HfTi2Pd in No. 99 by r2SCAN → colour CIELAB (L*) 80, colour CIELAB (a*) 3, colour CIELAB (b*) 6, colour CIELAB (C*) 7
NiInTaSe3 in No. 11 by r2SCAN → colour CIELAB (L*) 70, colour CIELAB (a*) -3, colour CIELAB (b*) -1, colour CIELAB (C*) 3
Au2NbAl in P4/mmm by r2SCAN → colour CIELAB (L*) 76, colour CIELAB (a*) 0.00, colour CIELAB (b*) -6, colour CIELAB (C*) 6
Ru3Rh in No. 25 by r2SCAN → colour CIELAB (L*) 88, colour CIELAB (a*) -2, colour CIELAB (b*) 0.00, colour CIELAB (C*) 2